Computed values

α-cristobalite SiO$_{2}$(101) with a single-silanol density of 4.9 nm⁻², reaction O-H* + ZrBr4 → O-ZrBr3* + HBr (first ligand exchange), computational cell spanning 1.63 nm^2
functional: transition-state theory on HSE06-D3(BJ)//r2SCAN+rVV10 with a ωB97M-V cluster correction
remark: r2SCAN+rVV10 missed its lab check on barriers
lg(r/s⁻¹) per vacant site for reaction from the gas phase at 300 °C and 1 Torr: 3.8
lg(r/s⁻¹) per vacant site for reaction from the gas phase at 400 °C and 1 Torr: 3.2
common logarithm of the rate coefficient in s⁻¹ for reaction from the adsorbed state at T = 100 °C: 2.4
common logarithm of the rate coefficient in s⁻¹ for reaction from the adsorbed state at T = 200 °C: 4.6
common logarithm of the rate coefficient in s⁻¹ for reaction from the adsorbed state at T = 300 °C: 6.0
common logarithm of the rate coefficient in s⁻¹ for reaction from the adsorbed state at T = 400 °C: 7.0

Ge(100) (2×1) dimer surface, one OH and one H per dimer, OH on the same-side atom of successive dimers, reaction O-H* + TiCl4 → O-TiCl3* + HCl (first ligand exchange), 1.28 nm² simulation cell
functional: transition-state theory on RPBE//r2SCAN+rVV10
remark: r2SCAN+rVV10 missed its lab check on barriers
log rate (base 10, s⁻¹ per free site) with the gas at 1 Torr as the initial state, at 300 °C: -6.3
log rate (base 10, s⁻¹ per free site) with the gas at 1 Torr as the initial state, at 400 °C: -5.3

Si(111), with one Br on each top Si atom, etch step (*Si)3SiBr + HF(g) → (*Si)2SiBrF + *SiH (HF breaking the Si-Si back bond), 1.15 nm² cell
functional: transition-state theory on rev-vdW-DF2//r2SCAN+rVV10
remark: r2SCAN+rVV10 missed its lab check on barriers; a higher saddle may lie on the way; other bonds change too
log10 of the rate of passage through the TS in s⁻¹ per free site from the gas-phase reactant at 1 Torr and 25 °C: -35.0
log10 of the rate of passage through the TS in s⁻¹ per free site from the gas-phase reactant at 1 Torr and 250 °C: -18.8
log10 of the rate of passage through the TS in s⁻¹ per free site from the gas-phase reactant at 1 Torr and 600 °C: -10.1
common logarithm of the rate coefficient in s⁻¹ for crossing the barrier from the adsorbed state at 25 °C: -28.9
common logarithm of the rate coefficient in s⁻¹ for crossing the barrier from the adsorbed state at 250 °C: -11.9

+1.5% biaxially strained clean GaAs(110), reaction AsH3(g) → AsH2* + H* (dissociative adsorption; AsH2 goes to the Ga atom and H to the As atom) at two bonded surface atoms (bare Ga and bare As), 1.39 nm² simulation cell
functional: transition-state theory on RPBE//r2SCAN+rVV10
remark: r2SCAN+rVV10 missed its lab check on barriers
log rate (base 10, s⁻¹ per free site) with the gas at 1 Torr as the initial state, at 400 °C: -5.7
log rate (base 10, s⁻¹ per free site) with the gas at 1 Torr as the initial state, at 550 °C: -4.1
log rate (base 10, s⁻¹ per free site) with the gas at 1 Torr as the initial state, at 700 °C: -3.0

amorphous HfO$_{2}$ with an unpassivated surface, etch step CH3F(g) → CH3 (on 1 O) + F (on 1 Hf), with the surface's O-Hf formed, and Hf-O parted (CH3F breaking its C-F bond), in-plane supercell area: 1.19 nm2
functional: transition-state theory on RPBE//r2SCAN+rVV10
remark: not checked against measurements; one patch of a glass that a learned potential made
lg(r/s⁻¹) per free surface site at 250 °C, starting from the gas at a pressure of 1 Torr: -8.8
lg(r/s⁻¹) per free surface site at 600 °C, starting from the gas at a pressure of 1 Torr: -4.4
log10 of the unimolecular rate constant in s⁻¹ at 25 °C, adsorbed state to transition state: -10.7
log10 of the unimolecular rate constant in s⁻¹ at 250 °C, adsorbed state to transition state: -0.9
log10 of the unimolecular rate constant in s⁻¹ at 600 °C, adsorbed state to transition state: 4.4

β-phase Si$_{3}$N$_{4}$(0001) at coverages of 6.0 NH$_{2}$ nm⁻² and 6.0 NH nm⁻², reaction N-SiHCl2* + N → N-SiCl2* + NH (hydrogen abstraction by a radical; following N-H* + SiHCl3 → N-SiHCl2* + HCl; the grafted Si is bonded to one NH of the surface), computational cell spanning 1.50 nm^2
functional: transition-state theory on RPBE//r2SCAN+rVV10
remark: not checked against measurements
lg(r/s⁻¹) per vacant site for reaction from the gas phase at 100 °C and 1 Torr: 1.8
lg(r/s⁻¹) per vacant site for reaction from the gas phase at 200 °C and 1 Torr: 2.5
lg(r/s⁻¹) per vacant site for reaction from the gas phase at 300 °C and 1 Torr: 3.0
lg(r/s⁻¹) per vacant site for reaction from the gas phase at 400 °C and 1 Torr: 3.3

bare Rh(111) facet, reaction SiCl4 → SiCl3* + Cl* (dissociative adsorption), 0.99 nm² simulation cell
functional: transition-state theory on rev-vdW-DF2//r2SCAN+rVV10
remark: r2SCAN+rVV10 missed its lab check on barriers; its electronic state is in doubt; r2SCAN+rVV10's magnetism here may be an artefact
log rate (base 10, s⁻¹ per free site) with the gas at 1 Torr as the initial state, at 100 °C: 3.8
log rate (base 10, s⁻¹ per free site) with the gas at 1 Torr as the initial state, at 200 °C: 3.4
log rate (base 10, s⁻¹ per free site) with the gas at 1 Torr as the initial state, at 300 °C: 3.2
log rate (base 10, s⁻¹ per free site) with the gas at 1 Torr as the initial state, at 400 °C: 3.0
log10 of the rate coefficient in s⁻¹ for crossing the barrier out of the adsorbed state at 100 °C: 8.3
log10 of the rate coefficient in s⁻¹ for crossing the barrier out of the adsorbed state at 200 °C: 9.2

H-terminated Ge(001)-(2×1), reaction GeCl2(g) + H* → GeHCl2* (insertion in a surface bond) at a surface Sn atom next to Ge, 2.56 nm² simulation cell
functional: transition-state theory on r2SCAN+rVV10
remark: not checked against measurements
log rate (base 10, s⁻¹ per free site) with the gas at 1 Torr as the initial state, at 300 °C: -0.8
log rate (base 10, s⁻¹ per free site) with the gas at 1 Torr as the initial state, at 400 °C: -0.5
log rate (base 10, s⁻¹ per free site) with the gas at 1 Torr as the initial state, at 500 °C: -0.2
log10 of the rate coefficient in s⁻¹ for crossing the barrier out of the adsorbed state at 300 °C: 4.1
log10 of the rate coefficient in s⁻¹ for crossing the barrier out of the adsorbed state at 400 °C: 5.4
log10 of the rate coefficient in s⁻¹ for crossing the barrier out of the adsorbed state at 500 °C: 6.3

GaSb(110) clean surface, reaction SbH3(g) → SbH2* + H* (dissociative adsorption; SbH2 goes to the Ga atom and H to the Sb atom) at two bonded surface atoms (bare Ga and bare Sb), 1.58 nm² simulation cell
functional: transition-state theory on RPBE//r2SCAN+rVV10
remark: r2SCAN+rVV10 missed its lab check on barriers
log rate (base 10, s⁻¹ per free site) with the gas at 1 Torr as the initial state, at 400 °C: -3.3
log rate (base 10, s⁻¹ per free site) with the gas at 1 Torr as the initial state, at 550 °C: -2.2
log rate (base 10, s⁻¹ per free site) with the gas at 1 Torr as the initial state, at 700 °C: -1.4

clean InN(000$\bar{1}$) 2x2, In adatom model, reaction CH4(g) → CH3* + H* (dissociative adsorption; CH3 goes to the In adatom and H to the N rest atom) at an adatom and the nearest rest atom (bare In and bare N), 1.30 nm² simulation cell
functional: transition-state theory on rev-vdW-DF2//r2SCAN+rVV10
remark: r2SCAN+rVV10 missed its lab check on barriers; a spin crossing wasn't calculated
log rate (base 10, s⁻¹ per free site) with the gas at 1 Torr as the initial state, at 400 °C: 2.3
log rate (base 10, s⁻¹ per free site) with the gas at 1 Torr as the initial state, at 550 °C: 2.8
log rate (base 10, s⁻¹ per free site) with the gas at 1 Torr as the initial state, at 700 °C: 3.2

clean InP(111)A-2×2, reaction AsH3(g) → AsH2* + H* (dissociative adsorption; AsH2 goes to the In atom and H to the P atom) at two bonded surface atoms (bare In and bare P), 1.80 nm² cell
functional: transition-state theory on HSE06-D3(BJ)//r2SCAN+rVV10
remark: r2SCAN+rVV10 missed its lab check on barriers
log rate (base 10, s⁻¹ per free site) with the gas at 1 Torr as the initial state, at 400 °C: -0.3
log rate (base 10, s⁻¹ per free site) with the gas at 1 Torr as the initial state, at 550 °C: 0.3
log rate (base 10, s⁻¹ per free site) with the gas at 1 Torr as the initial state, at 700 °C: 0.7
log10 of the rate coefficient in s⁻¹ for crossing the barrier out of the adsorbed state at 400 °C: 6.1
log10 of the rate coefficient in s⁻¹ for crossing the barrier out of the adsorbed state at 550 °C: 7.2
log10 of the rate coefficient in s⁻¹ for crossing the barrier out of the adsorbed state at 700 °C: 8.0

bare InAs(110), reaction AlMe3 → AlMe2* + Me* (dissociative adsorption), 1.57 nm² cell
functional: transition-state theory on RPBE//r2SCAN+rVV10
remark: r2SCAN+rVV10 missed its lab check on barriers
log rate (base 10, s⁻¹ per free site) with the gas at 1 Torr as the initial state, at 100 °C: -5.0
log rate (base 10, s⁻¹ per free site) with the gas at 1 Torr as the initial state, at 200 °C: -4.0
log rate (base 10, s⁻¹ per free site) with the gas at 1 Torr as the initial state, at 300 °C: -3.3
log rate (base 10, s⁻¹ per free site) with the gas at 1 Torr as the initial state, at 400 °C: -2.8